r2SCAN gives Zn₂SnO₄ (P₄₁₂₂), with 12.5% of Sn replaced by Hf (1.5 × 10^21 cm^-3) (periodic array of neutral dopants, at the undoped r2SCAN lattice, site symmetry 2) (remark: not checked against measurements) an average distance from Hf to its nearest neighbors of 2.084 Å, a smallest first-neighbour distance around hafnium of 2.009 Å, a maximum nearest-neighbour distance of Hf of 2.161 Å, an off-centre displacement of hafnium of 0.07 Å and a mean bond distance between the atom to be replaced and its first neighbours in the perfect host crystal of 2.076 Å.